{"compound": "cubic HfIr2Zn", "space_group": "Fm-3m, No. 225", "method": "r²SCAN", "enthalpy of formation [eV/atom]": -0.80}